hydroxylated (0001) surface of α-Al2O3 with a bridging OH density of 15.3 nm⁻², Cl atom (in Cl2HSi; bonded to Si; accepting an H bond from O; one of 2 alike) of the adsorbed product of the step O-H* + SiHCl3 → O-SiHCl2* + HCl, at a coverage of 0.73/nm² by r2SCAN+rVV10 (remark: the product may have lower forms) → bond length Cl-Si 2.09 Å, hydrogen-bond length from H to its acceptor (accepted from O) 2.38 Å, height above the adsorbate-free surface's top heavy atom 2.7 Å
bare Si(100), with buckled dimers (p(2×2)), Cl atom (in ClSi; bonded to Si) of reacted SiCl2 (split into ClSi (on Si) and Cl (on Si)), coverage 0.85 per nm² by r2SCAN+rVV10 (remark: other products may be lower) → bond length Cl-Si 2.07 Å, height above the adsorbate-free surface's top heavy atom 1.4 Å